First-principles data

homogeneous gas reaction in which Ir(CH2CHCH2)(CO)3 oxidatively adds HI to afford IrH(CH2CHCH2)I(CO)3 / ωB97X-D3(BJ) (remark: the path may end in a higher isomer of the product) / I-H distance (broken bond, in the product) 4.31 Å / I-H Mayer bond order (broken bond, in the product) 0.11 / Ir-I distance (new bond in the product) 2.72 Å / Ir-I Mayer bond order (new bond in the product) 0.61 / Ir-H distance (new bond in the product) 1.60 Å / Ir-H Mayer bond order (new bond in the product) 0.77
transition state of the gas-phase oxidative addition Ir(Me-amd)(CO)2 + HI → IrH(Me-amd)I(CO)2, singlet path; Me-amd: N,N'-dimethylacetamidinate / ωB97X-D3(BJ) / I-H distance (breaking bond) 1.97 Å / I-H Mayer bond order (breaking bond) 0.45 / Ir-I distance (forming bond) 3.06 Å / Ir-I Mayer bond order (forming bond) 0.39 / Ir-H distance (forming bond) 1.63 Å / Ir-H Mayer bond order (forming bond) 0.55
transition state of the gas-phase oxidative addition Rh(Me-amd)(CO)2 + HI → RhH(Me-amd)I(CO)2, singlet path; Me-amd: N,N'-dimethylacetamidinate / ωB97X-D3(BJ) / I-H distance (breaking bond) 1.93 Å / I-H Mayer bond order (breaking bond) 0.43 / Rh-I distance (forming bond) 2.88 Å / Rh-I Mayer bond order (forming bond) 0.61 / Rh-H distance (forming bond) 1.62 Å / Rh-H Mayer bond order (forming bond) 0.52